{"formula": "HfTe2/WSSe monolayer (S side down) junction", "xc": "r2SCAN+rVV10 with HSE06 band edges", "remark": "this method failed a lab check: a barrier's change between two contacts, against spectra", "E_c − E_F at the interface [eV]": 0.845, "E_F − E_v at the interface [eV]": 1.085}
{"formula": "GaN(11-20) (P6_3mc) deposited on SnO(001) (P4/nmm)", "xc": "r2SCAN+rVV10", "work per unit area to separate the interface into two free surfaces [J/m²]": 0.80, "d_min (film–substrate) [Å]": 2.78, "dipole-induced potential shift at the interface [eV]": 1.19}
{"formula": "I4/mcm Nb5Si3(100) on Ia-3 In2O3(100)", "xc": "r2SCAN+rVV10", "d_min (film–substrate) [Å]": 1.99}
{"formula": "monolayer WS2 on Ir(100)", "xc": "r2SCAN+rVV10 with HSE06 band edges", "remark": "this method failed a lab check: a barrier's change between two contacts, against spectra", "E_c − E_F at the interface [eV]": 0.935, "E_F − E_v at the interface [eV]": 1.132}
{"formula": "crystalline Hf3WC4/ZrO2 interface, with 7 O/nm² at the interface", "xc": "r²SCAN", "remark": "a learned potential made the glass; this method failed its lab check", "effective work function of the metal on the dielectric [eV]": 3.652}
{"formula": "Fdd2 Au2O3(110) on P-4m2 HgCdTe2(100) [zincblende (110)]", "xc": "r2SCAN+rVV10 with HSE06 band edges", "VBO (Au2O3 relative to HgCdTe2) [eV]": -0.71, "CBO (Au2O3 relative to HgCdTe2) [eV]": 1.35}
{"formula": "Cd(10-10) (P6_3/mmc) deposited on DyCl3(001) (Cmcm)", "xc": "r2SCAN+rVV10 with HSE06 band edges", "remark": "this method failed a lab check: a barrier's change between two metals on one substrate; 4f levels left out", "E_c − E_F at the interface [eV]": 0.28, "E_F − E_v at the interface [eV]": 4.50}
{"formula": "Sb2Te(0001) (P-3m1) deposited on AlP(110) (F-43m)", "xc": "r2SCAN+rVV10 with HSE06 band edges", "remark": "this method failed a lab check: a barrier's change between two metals on one substrate", "E_c − E_F at the interface [eV]": 0.97, "E_F − E_v at the interface [eV]": 1.29}
{"formula": "Cmcm TiSi2(001) on P-4m2 Si3Ge(210) [diamond structure (310)]", "xc": "r2SCAN+rVV10 with HSE06 band edges", "remark": "this method failed a lab check: a barrier's change between two metals on one substrate", "E_c − E_F at the interface [eV]": 0.34, "E_F − E_v at the interface [eV]": 0.48}
{"formula": "FeNi3(111) (Pm-3m) deposited on TiGe2(001) (Fddd)", "xc": "r2SCAN+rVV10", "work per unit area to separate the interface into two free surfaces [J/m²]": 3.93, "d_min (film–substrate) [Å]": 2.30, "Φ(FeNi3) − Φ(TiGe2) [eV]": 1.23}
{"formula": "Pt3Si(10-1) (C2/m) deposited on MgS(100) (Fm-3m)", "xc": "r2SCAN+rVV10", "remark": "this method failed a lab check: work of separation", "work per unit area to separate the interface into two free surfaces [J/m²]": 0.89}
{"formula": "AlAsO4(01-12) (P3_121) on an OsSi(100) (P2_13) substrate", "xc": "r2SCAN+rVV10 with HSE06 band edges", "VBO (AlAsO4 relative to OsSi) [eV]": -3.78, "CBO (AlAsO4 relative to OsSi) [eV]": 1.66}